DFT results

Mn7Ga2O6 (manganese gallium oxide) (space group C2/m) was studied in r²SCAN, where its volume per atom equals 12.3 A^3/atom.